Q: What does r²SCAN give for strontium calcium titanium oxide (SrCaTi2O6) (space group I-42m)?
A: The mass density is 4.567 g cm⁻³, the average nearest-neighbor distance is 2.069 angstrom, the a-axis lattice constant is 5.443 angstrom, the unit-cell edge length c is 7.842 angstrom, the mean bond length at the Ca site for 8-fold coordination is 2.591 angstrom and the mean bond length at the Sr site for 8-fold coordination is 2.649 angstrom.

Task: estimate the PBEsol result for HfTaSi4 (space group P21/m).
Answer: mass density 8.578 g cm⁻³, average nearest-neighbor distance 2.534 angstrom, a-axis lattice constant 7.208 angstrom, unit-cell edge length b 3.611 angstrom, unit-cell edge length c 7.247 angstrom and β angle of the conventional unit cell 104.5 °

Q: What does AM05 give for Bi4P4Te3S3 (space group P2/m)?
A: The DOS within ~0.4 eV of EF is 0.404 states/eV per atom.

Task: estimate the r²SCAN+D4 result for the (10-10) facet of hexagonal diamond (carbon) (8.7 Å film with H-terminated surfaces) (remark: doubtful: it includes the strain energy of another functional's geometry).
Answer: E_surf with the bulk solid and H2 molecules as reference states -0.506 J/m2